DFT results

| formula | symmetry | functional | result |
|---|---|---|---|
| C10H22I2N10NiS2 | P-1, No. 2 | r²SCAN+rVV10 | average QTAIM charge of Ni 1.24 e; average QTAIM charge of C 0.37 e; average QTAIM charge of N -0.92 e; average QTAIM charge of H 0.25 e; average QTAIM charge of S 0.12 e; average QTAIM charge of I -0.73 e |
| BaCoCm2O5 | Immm, No. 71 | r²SCAN+U | energy above the hull (EAH) 0.0 meV/atom; D_calc 9.66 g/cm3; net magnetic moment 0.00 μB per formula unit; ΔE_f with SOC -2.940 eV/atom |